Simulation summary

TlHBr2, (100) film, about 7 Å thick (on the ordered crystal's own axes) / HSE06 / calculated minimum direct band gap: 3.602 eV
Au5Zn2Al2 (space group C2/m, no. 12), (001) surface plane, 10.4 Å slab / HSE06 / electron work function: 4.5 eV